Simulation summary

CH₃C(C)NH₂ on Pt(111) by rev-vdW-DF2 -> nearest surface Pt distance from adsorbate C 2.00 Å, longest carbon-carbon bond length in the adsorbate 1.49 Å, carbon–hydrogen bond length in the adsorbate 1.10 Å, carbon–nitrogen bond length in the adsorbate 1.33 Å, nitrogen–hydrogen bond length in the adsorbate 1.02 Å